DFT results

[r2SCAN0] gadolinium oxide (No. 206): calculated largest spacing between adjacent energy levels near the Fermi level = 6.043 eV, calculated electronic gap between occupied and empty levels = 6.043 eV, maximum spin magnetic moment on a single atom = 6.899 μ_B [experiment: band gap = 5.6 eV]